Calculated properties

| Formula | System | Theory | Remark | Overall reaction energy per atom removed [eV] |
|---|---|---|---|---|
| (10-14)-oriented MnCl2 surface | reaction Mn* + 2 Cl* + Hacac(g) → Mn vacancy + MnCl(acac)(g) + HCl(g) at a top Mn atom (originally bonded to 5 Cl), 1.58 nm^2 surface supercell | r²SCAN+rVV10 | this method missed its lab check on which materials etch | 2.65 |